Simulation summary

When interstitial H near the interface of orthorhombic Hf0.5Zr0.5O2(100) on amorphous SiO2 (4.1 Å into the orthorhombic Hf0.5Zr0.5O2 from interface 2, bonded to 1 O at charge +1, bonded to 1 Hf + 2 Zr at charge -1) is calculated with HSE06 (remark: one site in one model; its depth differs with its charge; this method missed its lab check), the ε(+1/-1) above the valence band of orthorhombic-phase Hf0.5Zr0.5O2 is 4.20 eV, the transition level below conduction band of orthorhombic Hf0.5Zr0.5O2 (+1/-1) is 1.37 eV, the thermodynamic transition level ε(+1/-1) relative to the valence band maximum of amorphous SiO2 is 4.59 eV and the CTL (+1/-1) depth below the a-SiO2 CBM is 2.88 eV.